DFT results

V4Na3B10F2 (R-3m, no. 166) by r²SCAN => mean surface energy of the equilibrium shape 1.62 J/m², share of the equilibrium shape on its main form of face 53 %, flatness of the equilibrium shape 1.67, elongation of the equilibrium shape 1, sphericity of the equilibrium shape 0.87, formation energy of a 5 nm particle -0.972 eV per atom
In26WLiP26(110) (F-43m, no. 216) by r2SCAN+rVV10 => surface energy 0.82 J/m2
Ba4La2Cu5TaO14 (P4/mbm), (100) surface by r²SCAN => ionization potential 4.88 eV
CaSiN2 (Pbca) by r2SCAN+rVV10 => density 3.35 g/cm³, energy above competing phases 13 meV/atom, cohesive energy 5.65 eV/atom
Th2La4Cs2Ge5Se7 (P1, no. 1) by GGA-PBEsol => magnetic moment 0.00 μB/atom
Ti3Se2S2(101) (C2/m, no. 12) by RPBE => adsorption energy of N by RPBE 0.71 eV
Ru2Mo (P6_3/mmc, no. 194) by r²SCAN => bulk modulus 308 GPa
WTa2CsTeSe3S2 (Amm2, no. 38) by r²SCAN => bulk modulus 35 GPa